DFT results

Q: What does HSE06 give for PtCu6 [I4/mmm]?
A: The density of states within about 0.4 eV of the Fermi level is 0.248 states/eV per atom.

Task: estimate the BLYP result for In at the Al position in Mg2RhAl4Ge2 [C2/m] (1 of 16 replaced).
Answer: density of states within about 0.4 eV of the Fermi level 0.258 states/eV per atom